Computed values

pristine (100)-oriented Si0.5Ge0.5 surface with p(2×2)-ordered asymmetric dimers, recoil ejection of Si from the surface, kick along the outward normal to the Si atom, which has 2 Si-Ge and 1 Si-Si bonds to the surface and lies 0.90 Å below the highest atom, 1.22 nm² cell at 0 K by PBEsol on r2SCAN geometries (remark: not checked against measurements) -> energy to remove a neutral Si atom to infinity without relaxation 6.35 eV